{"formula": "Hf5ZrSn2Ge", "sg": "Amm2", "case": "+2.4% [010] uniaxial strain, lateral dimensions fixed", "xc": "r²SCAN", "average nearest-neighbor distance [Å]": 2.852, "d_min(Zr–first shell) [Å]": 2.706, "longest center-to-vertex distance in the Zr coordination polyhedron [Å]": 3.320}
{"formula": "CeAg3As2", "sg": "P-3m1", "case": "using the CeAg3Sb2 cell parameters", "xc": "GGA-PBEsol", "average nearest-neighbor distance [Å]": 2.854, "average distance from the As site to its 10 nearest neighbors [Å]": 3.073}